Computed values

Crystal	Case	Theory	Remark	Result
antipolar orthorhombic (Pbca) Hf0.5Zr0.5O2 with La on 12.5% of the cation sites and W on 6.25% of the cation sites	stress-free, one quasi-random Hf13Zr13La4W2O64 cell	r2SCAN+rVV10	-	volume per cation site 34.72 Å³
wurtzite Al0.75Sc0.25N with Zr on 6.25% of the cation sites and compensating vacancies on 2.08% of the cation sites	(0001) film at -1% biaxial strain, one quasi-random Al32Sc12Zr3N48 cell, uniform polarization reversal through the layered hexagonal structure	r2SCAN+rVV10	-	volume per cation site (at the transition state) 20.77 Å³; c/a ratio (at the transition state) 1.406; calculated band gap (at the transition state) 1.94 eV
tetragonal (P42/nmc) Hf0.25Zr0.75O2 with Ti on 3.12% of the cation sites	stress-free, one quasi-random Zr24Hf7TiO64 cell	r2SCAN+rVV10	-	volume per cation site 33.36 Å³
cubic zinc-blende ZnO with Ga substituted on 12.5% of the cation sites and 6.25% of the cation sites left vacant for charge compensation	relaxed lattice parameters and positions (zero stress), one Zn₃₉Ga₆O₄₈ SQS, no configurational averaging	r2SCAN+rVV10	-	volume per cation site 23.27 Å³
layered hexagonal AlN alloyed with Zn and Hf (16.7% and 16.7% of the cation sublattice, respectively), flat layers imposed	film constrained in plane to the (0001) net of the wurtzite phase, equibiaxial strain -2%, alloy modeled by one Al₃₂Zn₈Hf₈N₄₈ SQS	r2SCAN+rVV10	-	volume per cation site 20.48 Å³; c/a ratio 1.514; mean in-plane stress (positive if tensile) -36.2 GPa
polar orthorhombic HfO₂ (space group 29) with cation-site Gd at 12.5% and compensating O vacancies on 3.12% of the O sublattice	(001) thin film, in-plane biaxial strain -2%, one Hf₂₈Gd₄O₆₂ quasirandom supercell, homogeneous ferroelectric switching along the Pbcm path in which O²⁻ penetrates the cation planes	r2SCAN+rVV10	4f levels left out	volume per cation site (at the transition state) 33.15 Å³; calculated band gap (at the transition state) 3.48 eV
Y-substituted wurtzite AlN (33.3% cation-site substitution)	(0001) film, -2% biaxial strain, one Al₃₂Y₁₆N₄₈ SQS, lowest-barrier unconstrained switching path found, 48 f.u.	r2SCAN+rVV10	-	volume per cation site (at the transition state) 25.10 Å³; c/a ratio (at the transition state) 1.645; calculated band gap (at the transition state) 3.24 eV
Y/P-codoped Hf₀.₅Zr₀.₅O₂ in the antipolar Pbca phase, 6.25 cation% Y and 6.25 cation% P	relaxed lattice parameters and positions (zero stress), one Hf₁₄Zr₁₄Y₂P₂O₆₄ SQS, no configurational averaging	r2SCAN+rVV10	-	volume per cation site 33.78 Å³
Mg-substituted wurtzite BeO (8.33% cation-site substitution)	zero stress, one Be₄₄Mg₄O₄₈ SQS supercell, best unconstrained minimum-energy path found for switching 48 f.u.	r2SCAN+rVV10	-	volume per cation site (at the transition state) 14.63 Å³; c/a ratio (at the transition state) 1.635; calculated band gap (at the transition state) 7.30 eV
Sn-substituted Pca2₁ Hf₀.₅Zr₀.₅O₂, 6.25% of cation sites	(111) epitaxial film, biaxial strain of 0%, alloy modelled by one Hf₁₅Zr₁₅Sn₂O₆₄ SQS, spatially uniform switching via a tetragonal structure	r2SCAN+rVV10	-	volume per cation site (at the transition state) 33.58 Å³; calculated band gap (at the transition state) 4.56 eV
non-polar orthorhombic (Pbcn) HfO2 with Ba on 6.25% of the cation sites and Nb on 12.5% of the cation sites	stress-free, one quasi-random Hf26Nb4Ba2O64 cell	r2SCAN+rVV10	-	volume per cation site 36.54 Å³
layered hexagonal Al₀.₆₇Sc₀.₃₃N alloyed with Ca and Ti (2.08% and 2.08% of the cation sublattice, respectively), flat layers imposed	relaxed lattice parameters and positions (zero stress), one Al₃₀Sc₁₆TiCaN₄₈ SQS, no configurational averaging	r2SCAN+rVV10	-	volume per cation site 22.11 Å³; c/a ratio 1.245
wurtzite GaN alloyed with Mg and Hf at 16.7% and 16.7% of the cation sites, respectively	(0001)-oriented film at 0% epitaxial strain, biaxial, one Ga₃₂Mg₈Hf₈N₄₈ special quasirandom structure, uniform switching through the hexagonal layered (h-BN-type) phase	r2SCAN+rVV10	-	volume per cation site (at the transition state) 22.68 Å³; c/a ratio (at the transition state) 1.487; calculated band gap (at the transition state) 1.98 eV
wurtzite GaN alloyed with Zn and Zr at 8.33% and 8.33% of the cation sites, respectively	(0001) layer biaxially strained by +2%, one Ga₄₀Zn₄Zr₄N₄₈ quasirandom cell, no configurational averaging	r2SCAN+rVV10	-	volume per cation site 24.00 Å³; c/a ratio 1.559; mean internal parameter u 0.3861; mean in-plane stress (positive if tensile) 7.4 GPa
tetragonal (P42/nmc) HfO2 with Sr on 6.25% of the cation sites and Mo on 6.25% of the cation sites	stress-free, one quasi-random Hf28Sr2Mo2O64 cell	r2SCAN+rVV10	the tetragonal cell is distorted, and is tetragonal only on average	volume per cation site 33.75 Å³
cation-codoped polar orthorhombic ZrO₂ containing Mg (3.12% of cation sites) and W (3.12% of cation sites)	zero stress, one Zr₃₀MgWO₆₄ SQS supercell, best unconstrained minimum-energy path found for switching 32 f.u.	r2SCAN+rVV10	-	volume per cation site (at the transition state) 33.96 Å³; calculated band gap (at the transition state) 3.43 eV